We ran DFT (r2SCAN) on tantalum niobium germanide (TaNb₄Ge₃) [I4/mcm, #140] and found that its DOS near E_F (about ±0.4 eV) is 0.503 states/eV per atom.
We ran mBEEF on a neutral zinc-on-cadmium antisite (site 3 of 4) in Zn₂Cd₄Se₅Te [P3m1, #156] (36-atom simulation cell, with respect to the elemental phases) (remark: doubtful: it includes the strain energy of another functional's geometry) and found that its ΔE_f is -0.19 eV.
When substitutional molybdenum on the tantalum site in Ta-Ni compound TaNi [P4/nmm, #129] (substitution level 1/16) is calculated with DFT (r2SCAN), the energy of substitution is 0.76 eV.
We ran DFT (r2SCAN) on the (110) face of magnesium chromium oxide (Mg₂Cr₂O₇) [C2/m, #12] (14.8 Å thick) and found that its max. atomic spin moment m_s is 1.472 Bohr magnetons.